crystal & case & functional & remark & bulk energy of the parent phase with respect to monoclinic P21/c bulk [meV per cation] \\
\hline
freestanding polar orthorhombic (Pmn2_1) HfO$_2$ (011) slab with 4 cation layers & bare slab, face polarity assigned from the unrelaxed cut, indices in the 3.4 × 5.1 × 3.8 Å basis & r2SCAN on r2SCAN+rVV10 geometries & not checked against measurements & 125.0 \\